Simulation summary

Task: estimate the rMS-RPBEl result for rhombohedral SrAg2Au [R3m].
Answer: DOS within ~0.2 eV of EF 0.342 states/eV per atom and ⟨vF⟩ 7.772 10⁵ m/s